Calculations on a Bi substitutional on Si complexed with a Si vacancy defect (Bi(Si)–Vac(Si)) in 4H-silicon carbide (in the lowest form on its migration path) with DFT (r2SCAN) (remark: a rival form or path lies close; the supercell may bias an open shell's anisotropy; not checked against measurements) yield a minimum principal component of the elastic dipole tensor, charge state -2, Fermi level at the valence band maximum (positive for expansion) of -6.5 eV, an intermediate principal value of the force dipole tensor (elastic dipole, positive for dilation of the crystal) in the -2 charge state, E_F at the valence band top of 13.7 eV and a largest principal value of the elastic dipole tensor in charge state -2 with the Fermi level at the VBM (positive for lattice expansion) of 19.7 eV.
Calculations on a C substitutional on O complexed with a Si substitutional on Hf (C(O)–Si(Hf)) in m-hafnium oxide (in its lowest form at each charge) with hybrid DFT (HSE06) (remark: the supercell may bias an open shell's anisotropy; not checked against measurements) yield a minimum principal component of the elastic dipole tensor, charge state +3, Fermi level at the valence band maximum (positive for expansion) of -3.4 eV, an intermediate principal value of the force dipole tensor (elastic dipole, positive for dilation of the crystal) in the +3 charge state, E_F at the valence band top of 1.3 eV and a largest principal value of the elastic dipole tensor in charge state +3 with the Fermi level at the VBM (positive for lattice expansion) of 8.5 eV.